Calculations on Pb3SnTe4 (R-3m) with HSE yield a calculated smallest direct gap of 0.915 eV. With r²SCAN, we obtain for RbKCaSnO4 (P2/m) (-1.5% biaxial strain in the (001) plane) a volume of 15.0 Å³ per atom. Calculations on CsKAg2ZrS4 (P2) with mTASK yield a calculated smallest direct gap of 3.467 eV. Calculations on K2SnHfSe4 (P2/m) with HISS+SOC yield a calculated band gap of 0.73 eV. Calculations on Au₂BrI (P4̄2₁m, No. 113) (uniaxially strained by +0.5% along [110]) with rVV10 yield an energy relative to the unstrained cell of 0.043 meV/atom and a uniaxial stress, positive in tension of 0.089 GPa. With TPSS, we obtain for In₃Ga₂Al₂N₇ (I4̄m2, No. 119) (remark: doubtful: it includes the strain energy of another functional's geometry) a formation energy of -0.46 eV per atom. With WC, we obtain for NbZn (P4/mmm, No. 123) a volume of 15.4 Å³ per atom. With GGA-PBEsol, we obtain for In₄AlP₄As (I4̄m2, No. 119) (at a pressure of 1 GPa) (remark: without LO-TO splitting) a highest zone-center phonon frequency of 404 cm⁻¹. Calculations on WCu6Sn (P4/mmm) with GGA-PBEsol yield a calculated band gap of 0.00 eV. With r²SCAN, we obtain for Al₆As₅N (P31m, No. 157) a formation energy of -0.69 eV per atom. With PBE0-1/3, we obtain for Rb₃KO₂ (P4̄m2, No. 115) a volume of 24.7 Å³ per atom. With WC, we obtain for NbTi₂Ru (P4/mmm, No. 123) a density of states within about 0.2 eV of the Fermi level of 0.891 states/eV per atom and a mean Fermi velocity of 3.847 10⁵ m/s. Calculations on In₂TeS₄ (C2/m, No. 12) with HSE06+D3 yield a calculated band gap of 1.73 eV. With AM05, we obtain for SnHgS₂ (P3̄m1, No. 164) a calculated band gap of 0.24 eV. With GGA-PBEsol, we obtain for Mn₄Pd₄Ge (I4/mmm, No. 139) (remark: not the ground state) a density of states within about 0.2 eV of the Fermi level of 0.778 states/eV per atom, a spin polarisation near the Fermi level of -47.92 %, a shear modulus (Hill average) of 48.47 GPa, a Young's modulus (Hill average) of 130.8 GPa, an elastic constant C11 of 222.8 GPa and an elastic constant C12 of 75.27 GPa. Calculations on La₄PtIn₃ (Pmm2, No. 25) (at the lattice parameters of La₄NiIn₃) with r²SCAN (remark: without LO-TO splitting) yield a highest zone-center phonon frequency of 153 cm⁻¹.